Computed values

DFT-r2SCAN run on MgMn3Fe3P4 (space group P-6m2) finished: heat of formation = -0.51 eV per atom